DFT results

isolated Ge atom adsorbed on the clean α-Al2O3(0001) surface by HSE06//r2SCAN+rVV10 (remark: the same calculation in r2SCAN+rVV10 missed its lab check on barriers) -> activation energy for adatom hopping along the easiest direction 0.383 eV
a single Pd adatom at a close-packed step of Ag(100) by transition-state theory on r2SCAN+rVV10 (remark: this method missed its lab check on barriers; the prefactor is assumed, and may be tenfold off) -> exchange rate per path for step descent at 25 °C 190000 s⁻¹, exchange rate per path for step descent at 100 °C 5.3e+06 s⁻¹, exchange rate per path for step descent at 250 °C 2.3e+08 s⁻¹, exchange rate per path for step descent at 400 °C 1.9e+09 s⁻¹
ordered Mg0.75Cd0.25Te in P-43m, Hf atom occupying a Cd lattice site (Hf(Cd)), chemically ordered alloy by HSE -> 300 K emission peak width (FWHM) for capture of a VBM hole by the +1 charge state 0.31 eV
amorphous InGaZnO_x (In/Ga/Zn molar ratio 1/1/2), Ga atom (bonded to 4 O; 3.00 Å from the defect) at an O vacancy (charge +2; the missing O was bonded to 2 In, 1 Ga and 1 Zn; nearest metals In at 2.3 Å, Zn at 2.5 Å, Ga at 2.8 Å, In at 2.8 Å and Ga at 3.0 Å) by r²SCAN (remark: such values missed their lab check; a learned potential made the glass) -> ⁷¹Ga quadrupole coupling constant (C_Q) 13.1 MHz, EFG tensor asymmetry 0.75
clean (010) face of orthorhombic NiSi (Pnma, shortest axis b), N atom (bonded to 2 C and Hf) of intact adsorbed Hf(NEtMe)4, adsorbed at an areal density of 0.44/nm² by r2SCAN ΔSCF on r2SCAN+rVV10 geometries (remark: not checked against measurements; the thin slab distorts; the surface is metastable, as it has a lower form) -> initial-state part of the N 1s shift (relative to N bonded to 2 C and Hf in gaseous Hf(NEtMe)4, after adding the adsorbate-free surface's work function) 2.25 eV
wurtzite BeO in P63mc, Li on Be's site next to a vacancy of O, charge +1, atom: Li with 3 O at 1.77 to 1.80 Å, part of the defect by r²SCAN -> ground-state Bader charge of Li 0.83 e
β-Si3N4(0001) surface with 6.0 NH2 groups and 6.0 NH groups per nm², etch step (*N)GeF3 + HF(g) → *NH + GeF4(g) (HF breaking the last Ge-N back bond; once the site has reacted with 2 HF; Ge in place of the reacting Si atom; the site also has a dative bond to *NH; the site also has a dative bond to *NH2), supercell cross-section 1.50 nm² by r2SCAN+rVV10 (remark: the reference surface relaxed to a lower form) -> energy of the highest occupied state of the initial slab, referenced to vacuum -5.26 eV, E_LUMO − E_vac of the slab before reaction -1.10 eV
amorphous Ga-Zn oxide (Ga:Zn = 2:1), O atom (bonded to 1 Ga and 2 Zn; 2.54 Å from the defect) at an O vacancy holding one H (charge -1; as H on metal; the missing O was bonded to 3 Ga; nearest metals Ga at 1.6 Å, Ga at 1.7 Å, Ga at 2.2 Å, Zn at 3.3 Å and Ga at 3.5 Å) by r²SCAN (remark: such values missed their lab check; a learned potential made the glass; metals trap two of the electrons) -> ¹⁷O quadrupole coupling constant (C_Q) 5.53 MHz, EFG tensor asymmetry 0.47
Ti2CN in I4_1/amd, vacancy-assisted In migration, ordered-alloy cell, substitutional defect at Ti as a complex with a Ti monovacancy by optB86b-vdW on r2SCAN geometries (remark: the same calculation in r2SCAN missed its lab check; diffusion in real samples may be far faster) -> activation energy of diffusion with equilibrium vacancies, referenced to bulk Ti 9.91 eV
Ge vacancy near the SiO2/strained Si0.75Ge0.25(001) interface (in-plane lattice parameter of Si), 4.7 Å into the Si0.75Ge0.25 from interface 2, site bonded to 1 Ge + 3 Si, EF at the Si0.75Ge0.25 VBM, vs. Ge by HISS (remark: one site in one model; the defect moves or rebonds away from this site; not converged with the cell's size; not checked against measurements) -> defect formation energy in charge state -1 4.68 eV
amorphous InGaZnO_x (In/Ga/Zn molar ratio 3/2/1), O atom (neighbours Ga at 1.86 Å (which has 4 O), Zn at 1.92 Å (4 O), In at 2.15 Å (5 O); 2.91 Å from the defect) at an O vacancy (charge 0; the missing O was bonded to 3 In; nearest metals In at 1.7 Å, In at 2.0 Å, In at 2.3 Å, Ga at 3.0 Å and Ga at 3.5 Å) by r2SCAN ΔSCF (remark: not checked against measurements; a learned potential made the glass) -> O 1s binding energy relative to the average for oxygen in the defect-free film 0.04 eV
free-standing (110) slab of monoclinic (P21/c) Hf0.5Zr0.5O2 with 8 cation layers, layered Hf/Zr ordering, 3 adsorbed HCl per face, 38 Å² surface cell by r2SCAN+rVV10 (remark: not checked against measurements; sensitive to the arrangement of H; the k-mesh can miss a band edge) -> χ (from bulk CBM, face with higher E_vac) 4.57 eV, electron affinity χ of the lower-E_vac face, referenced to the bulk conduction band minimum 4.43 eV
HfO2 in Pca21, Sr on Hf's site next to Ta on Hf's site, charge 0, spin 1/2, about C1 symmetry, nucleus: Hf with 7 O at 2.02 to 2.25 Å, 2.08 Å from the atom with the most spin by HSE (remark: this charge is never the stable one; the electron may be partly the host's own; the isotropic part lacks core polarization) -> ¹⁷⁷Hf principal hyperfine coupling constant (smallest in magnitude) -24.1 MHz, ¹⁷⁷Hf principal hyperfine coupling constant (middle by magnitude) -25.7 MHz, ¹⁷⁷Hf A-tensor eigenvalue of largest magnitude -27.4 MHz
pristine Mo(110), band of the rock of CH3 bonded to Al and Mo (the lower in wavenumber of 2 such; one mode per cell) at the reacting site after the step AlHMe2 → AlMe2* + H*, supercell cross-section 1.1 nm² by r2SCAN+rVV10 (remark: such values missed their lab check in r2SCAN+rVV10; the product may have lower forms) -> harmonic wavenumber 556 cm-1, harmonic band position after H → D exchange 415 cm-1
Ti2AlC in P6_3/mmc, Bi atom occupying a Ti lattice site (Bi(Ti)) by r²SCAN -> partial charge on bismuth from Bader analysis -0.54 e, local magnetic moment on Bi 0 μB, relaxation volume 9.7 Å3, shortest bismuth-aluminum distance 2.80 angstrom, shortest bismuth-carbon distance 2.81 angstrom, shortest bismuth-titanium distance 3.18 angstrom
3C-carborundum, vanadium atom occupying a Si lattice site, 3C polytype, charge 0, spin 1/2, about D2d symmetry, nucleus: C with 4 Si at 1.88 to 1.89 Å, 4.75 Å from the atom with the most spin, mean of 4 alike by PBEsol on HSE06 geometries (remark: not a gapped ground state in this method) -> isotropic ¹³C hyperfine coupling constant 1.27 MHz, anisotropic ¹³C HFC A_aniso (A∥ = A_iso + 2A_aniso) -0.08 MHz, site spin magnetisation (Voronoi-cell integration) -0.001 electrons